Computed values

crystal	space group	case	functional	closest separation of the S atom pair [Å]
trigonal Sc9Al9S2N16	#143	small pair separation	DFT (PBE)	3.395